Compound, System, Method, Remark, Result
gaseous RuH2Cl⁺, "rearranged, cation of: chlorodihydridoruthenium", ωB97M-V//ωB97X-D3(BJ), a ground state's spin is unsure, multiplicity of the most stable spin state 5
gaseous SeHF, name: fluorohydridoselenium, ωB97X-D3(BJ), -, harmonic normal-mode frequency no. 1 of 3 counted from the lowest 686 1/cm; harmonic normal-mode frequency no. 2 of 3 counted from the lowest 886 1/cm; harmonic normal-mode frequency no. 3 of 3 counted from the lowest 2464 1/cm
"amorphous mixed oxide of indium, gallium and zinc in the atomic proportions 1:1:2", "Ga atom (bonded to 4 O at 1.82 to 1.91 Å) (the lower in coupling of 2 such), no defects, quench #1", LAK on r2SCAN geometries, such values missed their lab check; a learned potential made the glass, ⁷¹Ga QCC (C_Q) -15.8 MHz
low-density a-InGaZnO4 (ρ = 5.24 g/cm³), "In atom (bonded to 5 O; 3.47 Å from the defect) at interstitial H (charge +1; as a hydroxyl; nearest metals In at 2.6 Å, In at 2.6 Å, In at 2.9 Å, Ga at 3.1 Å and In at 3.1 Å)", DFT (r2SCAN), "not checked against measurements; a learned potential made the glass; without the cell's charged background, about 0.2 eV higher per unit of positive charge; with the core hole its sign may differ", initial-state In 1s core-level shift (CLS) from the mean In binding energy in the defect-free film 0.60 eV; initial-state indium 1s core-electron binding energy minus that of the same atom without the defect 0.10 eV